DFT results

Compound, Space group, Functional, Remark, Magnetization M [μB/atom]
K2AgAs, Cmcm, r²SCAN, -, 0.00
cubic Cd7ZnTe8, F-43m, r2SCAN+rVV10, -, 0.00
PtO, P42/mmc, GGA-PBEsol, -, 0.00
orthorhombic Y2AgS, Cmcm, r2SCAN+rVV10, -, 0.00
orthorhombic TiP4O12, Pbcn, r²SCAN, -, 0.00
BaMn3O6, C2/m, r²SCAN, the magnetic order is undecided, 0.39
cubic AgSc5S8, F-43m, r²SCAN, -, 0.00
rhombohedral Li2Ta4O11, R-3c, HSE, -, 0.00
cubic TbCu4Ag, F-43m, r²SCAN, 4f moments left out, 0.00
triclinic Ti4VO8, P1, r2SCAN+U, -, 0.00
monoclinic ZnSnF4, C2, rev-vdW-DF2, -, 0.00
Ta6AlSb, Pm-3, r²SCAN, -, 0.00
V6MnGa, Pm-3, r²SCAN, -, 0.02
hexagonal Ba3Co(CN)3, P63/m, r²SCAN, -, 0.00
monoclinic Cd8Si8Sb15As, C2, HSEsol, -, 0.00
orthorhombic Bi2ZnO5, Pbca, r²SCAN, -, 0.00
orthorhombic Sc3HfSi8, Pmm2, r²SCAN, -, 0.00
Cu2GeSe3, Cc, HSE, -, 0.00
monoclinic Rb24La7NbSb16O48, Cm, r²SCAN, -, 0.00
monoclinic TaTeS, P21/m, r²SCAN, -, 0.00
monoclinic Ga4Al2O9, C2/m, r2SCAN+rVV10, -, 0.00
monoclinic Tl2CdTe2, P21/c, r2SCAN+rVV10, -, 0.00
hexagonal AcI3, P63/mmc, r2SCAN+rVV10, -, 0.00
orthorhombic Sr3Sn5, Cmcm, r²SCAN, -, 0.00